{"formula": "Sr2Lu2O5", "sg": "P21/m, No. 11", "xc": "r²SCAN", "V/N [Å³/atom]": 14.8}